r2SCAN shifted to the HSE06 gap predicts that K3Sr2PtO6 in C2/m has a computed absorption threshold measured from the band-gap energy of 0.00 eV, a threshold energy for direct absorption of 10 per micrometer of 1.28 eV, an absorption coefficient at 589 nm from direct transitions of 0.94 per μm and a theoretical maximum power conversion efficiency of a 0.5 μm thick solar cell from direct absorption of 28.1 %.